When Hg2SiGeN4 (space group P3m1) (2 + 2 superlattice) is calculated with DFT (PBEsol) (remark: doubtful), the mean Ge NN distance is 1.751 angstrom.